Computed values

CdMg3Zn4Se8 (P3m1) | HSE06 | ΔH$_{f}$ -1.05 eV per atom
CuAgIrBr6 (R3), +2.4% biaxial strain in the (0001) plane | rVV10 | electronic density of states near the Fermi level (within about 0.2 eV) 0.901 states/eV per atom | elastic strain energy 6.354 meV/atom | average of the two in-plane principal stresses (tension taken as positive) 1.613 GPa
Li3AsSSe3 (Cm) | PET-OMat-S (machine-learned potential) | wavenumber of the lowest-lying optical phonon at the Brillouin zone centre (negative if imaginary) 57.22 cm^-1
tetragonal Pb$_{4}$HgS$_{5}$ (#139) | GGA-PBEsol | average volume per atom 24.8 Å^3/atom
hexagonal GeSe$_{2}$ (germanium(IV) selenide) (#194) | r2SCAN+rVV10 | ΔH$_{f}$ 0.09 eV per atom; vs measured: GeSe2 (phase not stated): formation enthalpy -93.2 kJ/mol (298.15 K)
Ce3Co2Zn2 (C2/m), at 6 GPa | GGA-PBEsol | average volume per atom 17.5 Å^3/atom
Cr2Ru5Rh5 (P-4m2) | r²SCAN | crystallographic density D$_{x}$ 11.69 g cm⁻³ | mean nearest-neighbor separation 2.615 angstrom | cell parameter a 3.780 angstrom | unit cell dimension c 11.17 angstrom
triclinic LuTeF (#2), at the lattice parameters of InTeF | vdW-DF | calculated E$_{g}$ 1.95 eV